Simulation summary

InCuAu (space group P3m1, no. 156) | DFT (PBE) | ΔE_f 0.00 eV/atom
GaInO3 (space group R32, no. 155) | WC (remark: doubtful: it includes the strain energy of another functional's geometry) | ΔE_f -1.74 eV/atom
LiNbO2 (space group P-6m2) | DFT (PBEsol) | ΔE_f -1.96 eV/atom
Al2YLaO6 (space group Fm-3m, no. 225) | DFT (PBEsol) | ΔE_f -3.39 eV/atom